- rutile SnO₂ (P4₂/mnm, no. 136), +4.5% biaxial strain in the (001) plane: PBEsol strain-induced change in total energy 38.56 meV atom⁻¹, average in-plane stress (tensile positive) 10.64 GPa
- B1 ZrN, +1.5% uniaxial strain along [110], other dimensions held: PET-OMAD-S (machine-learned potential) strain-induced change in total energy 3.175 meV atom⁻¹, uniaxial stress σ (positive in tension) 5.683 GPa
- HfSiC2 (R3m), -2.4% biaxial strain in the (0001) plane: PBEsol strain-induced change in total energy 16.99 meV atom⁻¹, average in-plane stress (tensile positive) -9.069 GPa
- cubic diamond (C), +1.6% biaxial strain in the (001) plane, other dimensions held: LCBOP (force field) strain-induced change in total energy 10.28 meV atom⁻¹, average in-plane stress (tensile positive) 17.42 GPa